Computed values

Compound	System	Method	Remark	Segregation energy from a substitutional site in bulk NiSi2 (negative if bound) [eV]
substitutional P on the Ni site at the coincidence-site interface of Si-terminated NiSi<sub>2</sub>(111) and Ta-terminated WC-structured TaN(0001)	substituting on the most compressed Ni site, one solute atom per 0.88 nm², matched at 7:12 surface cells, rotated by 10.9°, TaN strained by -1% and -1%	r2SCAN	not checked against measurements; an idealized interface, with no sites tried inside the TaN	-0.34